DFT results

Pb₆Se₃SnTe₅Zn (Amm2) / GFN1-xTB (tight binding) (remark: doubtful: the cell and its end members may not have kept one structure) / E_mix (ref. Pb₆Sn₂Se₃Te₅ and Pb₆Zn₂Se₃Te₅, both Amm2) -21.70 meV per atom